vacancy-compensated Er-doped Pca2₁ HfO2, Er on 6.25% of cation sites and vacancies on 1.56% of O sites, (001) film at -2% biaxial strain, one quasi-random Hf30Er2O63 cell, uniform polarization reversal with the polar and spacer layers swapping roles | r2SCAN+rVV10 (remark: this method missed its lab check; real films switch at far lower fields) | intrinsic switching field from the maximum slope of the energy path, forward 15.0 MV/cm | intrinsic coercive field from the maximum slope of the switching path, backward 12.1 MV/cm
Ir(hfac)(CO)2* → Ir(CF3C(O)CC(CF3)O)(CO)2* + H* on Ir(111) + 5.0 O/nm², 1.61 nm² cell, hfac: hexafluoroacetylacetonate | optB88-vdW//rev-vdW-DF2 (remark: the same calculation in rev-vdW-DF2 missed its lab check on clean surfaces' barriers; the barrier may be far too high, as the path may not begin at the reactant's lowest pose) | forward activation barrier from the adsorbed reactant 1.47 eV | transition-state level on the energy profile, with the gas-phase reactant as zero -1.03 eV | ETS(covered) − ETS(clean), both relative to the gas phase 0.63 eV
wurtzite aluminum nitride, Li_Al–Mg_Al pair, in its lowest form at each charge | DD-r2SCAN (remark: not checked against measurements) | defect relaxation volume in charge state -1 at EF = E_VBM 9.1 Å^3 | relaxation volume of the defect with charge -1, electron chemical potential at the CBM 2.1 Å^3 | dE_f/dε_∥ ((001) biaxial strain, tension positive, charge state -1, EF = E_VBM) -351 meV/% | strain derivative of the defect formation energy for uniaxial stress along [100] (tensile strain positive), charge state -1, EF at the VBM, minimum over defect orientations -147 meV/% | maximum strain derivative of the defect formation energy over orientations, uniaxial tension along [100], charge state -1, Fermi level at the VBM -113 meV/%
H-terminated Ge(111) (one H per surface Ge atom), etch step (*Ge)GeCl3 + H2O(g) → *GeH + GeCl3(OH)(g) (H2O breaking the last Ge-Ge back bond), 1.25 nm² cell | HSE06-D3(BJ)//r2SCAN+rVV10 (remark: its k-points omit Γ, so the gap may be too wide) | calculated E_gap (thin slab, incl. surface states, before reaction) 1.82 eV | energy of the highest occupied state of the initial slab, referenced to vacuum -5.52 eV | slab conduction band minimum (CBM) including surface states, relative to vacuum, before reaction -3.70 eV | calculated electronic gap of the thin slab model at the TS geometry, counting surface states 0.98 eV | calculated HOMO–LUMO gap of the thin slab after the step (including surface states, any gaseous product removed) 1.82 eV | vacuum-aligned highest occupied level of the product slab, free of gaseous products -4.87 eV
diffusion of Si along the fcc Al Σ5 (310)[001] symmetric tilt GB | RPBE (remark: the same calculation in r2SCAN missed its lab check) | energy difference between substitutional Si and the most stable state of Si there 0.00 eV | substitutional silicon–aluminum vacancy pair energy relative to the most stable silicon state there 0.43 eV | energy difference between the Si interstitial or interstitialcy and the most stable state of Si there 0.12 eV
a single Sn adatom at a B step (with a triangular microfacet) of Hf(0001) | transition-state theory on PBEsol (remark: the same calculation in r2SCAN+rVV10 missed its lab check on barriers) | hopping rate per path for step descent at 25 °C 0.00012 s⁻¹ | hopping rate per path for step descent at 100 °C 0.19 s⁻¹ | hopping rate per path for step descent at 250 °C 900 s⁻¹ | hopping rate per path for step descent at 400 °C 97000 s⁻¹
SiO2 on Si3N4, N vacancy with added Cl (charge +2; 1.9 Å into the amorphous SiO2 from the interface; nearest its centre are Cl at 0.0 Å, Si at 2.1 Å and Si at 2.2 Å) in a stack | PBEsol on HSE06 geometries (remark: atoms' shifts narrowly missed their lab check; one small model of the interface; atoms move off their sites) | defect-induced O 1s BE shift in the initial-state approximation (one atom, 2.9 Å from the defect center) 1.45 eV | initial-state O 1s core-level shift (CLS) in binding energy due to the defect for a single atom at 3.1 Å from its centre (lower in value of 2 inequivalent sites there) 0.89 eV | defect-induced chemical shift of the oxygen 1s binding energy (initial state, one atom, higher-valued of 2 environments at 3.1 Å from the defect centre) 1.16 eV | initial-state N 1s core-level shift (CLS) in binding energy due to the defect for a single atom at 3.2 Å from its centre (lower in value of 2 inequivalent sites there) 1.67 eV | defect-induced chemical shift of the nitrogen 1s binding energy (initial state, one atom, higher-valued of 2 environments at 3.2 Å from the defect centre) 1.85 eV | defect-induced N 1s BE shift in the initial-state approximation (one atom, 3.3 Å from the defect center) 1.50 eV
gaseous Sc(C2H5)Cp2 | ωB97X-D3(BJ) | permanent electric dipole moment (μ) 0.84 D
amorphous Ga-Zn mixed oxide with a molar Ga-to-Zn ratio of 1:1, O atom (bonded to 2 Ga and 1 Zn; 2.36 Å from the defect) at an O vacancy holding two H (charge +2; as one H on metal and a hydroxyl; the missing O was bonded to 2 Ga and 1 Zn; nearest metals Ga at 1.7 Å, Ga at 1.9 Å, Zn at 2.3 Å, Zn at 2.7 Å and Ga at 3.4 Å) | r2SCAN (remark: such values missed their lab check; a learned potential made the glass) | oxygen-17 quadrupolar coupling C_Q 4.57 MHz | asymmetry parameter η of the electric field gradient tensor 0.30
SiHCl2 adsorbed on Si-terminated IrSi(011) (axes b < a < c) precovered with 4.4 PF3 per nm², 1.57 nm² cell | optB88-vdW//rev-vdW-DF2 (remark: the same calculation in rev-vdW-DF2 missed its lab check on clean surfaces) | formation energy w.r.t. HCl(g) + SiH4(g) + H2(g) -1.77 eV
orthorhombic Sb2Se3 (Pnma), interstitial Ag | r2SCAN+rVV10 | shortest Ag–Se separation, defect charge +3 2.52 Å | shortest Ag–Se separation, defect charge +1 2.51 Å | shortest Ag–Se separation, defect charge -1 2.62 Å
amorphous In-Ga-Zn-O (In:Ga:Zn = 1:1:2), O atom (neighbours Ga at 1.87 Å (which has 4 O), Zn at 2.00 Å (4 O), In at 2.04 Å (4 O); 2.48 Å from the defect) at an O vacancy (charge +2; the missing O was bonded to 1 In, 1 Ga and 1 Zn; nearest metals In at 2.2 Å, Ga at 2.3 Å, Zn at 2.4 Å, Zn at 3.2 Å and Zn at 3.3 Å) | HSE06 on r2SCAN geometries (remark: such values missed their lab check; a learned potential made the glass) | oxygen-17 quadrupolar coupling C_Q 6.08 MHz | asymmetry parameter η of the electric field gradient tensor 0.71
gas-phase protolysis Ta((CH3)3CN)(N(CH3)2)3 + (CH3)2NNH2 → Ta(CH3N(CH3)NH)((CH3)3CN)(N(CH3)2)2 + HN(CH3)2 | ωB97X-D3(BJ) | R_Ta–N (reacting bond in reactant 1) 2.00 Å | Mayer bond order (MBO) of the reactive Ta–N bond in the first reactant 1.06 | Hirshfeld partial charge on the Ta atom of the first reactant 0.67 e | internuclear distance of the reacting H–N bond in the second reactant 1.01 Å | BO_Mayer(H–N) of the reacting bond in reactant 2 0.99
Si0.5Ge0.5(100)-(2×1):H (one H per dimer atom), etch step (*Ge)2(*SiH)Ge• + XeF2(g) → (*Ge)2(*SiH)GeF + XeF(g) (the dangling bond taking F from XeF2), 1.22 nm² cell | r2SCAN+rVV10 (remark: its k-points omit Γ, so the gap may be too wide; one random arrangement of the alloy) | energy of the highest occupied state of the initial slab, referenced to vacuum -4.99 eV | slab conduction band minimum (CBM) including surface states, relative to vacuum, before reaction -4.10 eV
alpha-GeSe (Pnma), Sc on Ge's site | HSE06 (remark: this method missed its lab check) | most positive stable charge state 1 e
α-quartz germanium dioxide (P3121, trigonal), Vac_O center, net spin 1 μB at charge +1 and 0 μB at charge 0, in a metastable form at charge 0 | HSE06 (remark: one charge is never the lowest (negative U); such values missed their lab check) | lattice relaxation energy in charge state +1, starting from the relaxed structure of charge state 0 1.33 eV | Huang–Rhys factor S for relaxation in charge state +1 from the geometry of charge state 0 50 | ħω_eff, charge state q = +1, along the +1/0 configuration coordinate 22 meV | lattice relaxation energy in charge state 0, starting from the relaxed structure of charge state +1 1.33 eV | Huang–Rhys factor S for relaxation in charge state 0 from the geometry of charge state +1 47 | ħω_eff, charge state q = 0, along the +1/0 configuration coordinate 24 meV